DFT results

Crystal & System & Functional & Remark & Energy of the highest point on the proposed path relative to the adsorbed reactant [eV] & Maximum energy along the proposed path relative to the separately adsorbed products [eV] & Highest energy on the proposed pathway, relative to the vapor-phase reactant [eV] \\
\hline
dissociation of adsorbed SiH3CH3 into adsorbed CH3 and SiH3 on the Co/Si-terminated CoSi(100) surface bearing 2.6 acetylacetonate (acac) per nm² & 1.56 nm² cell, acac: acetylacetonate & optB88-vdW//rev-vdW-DF2 & the same calculation in rev-vdW-DF2 missed its lab check on clean surfaces' barriers; no saddle, and the path may rise further & 1.30 & 0.50 & 0.83 \\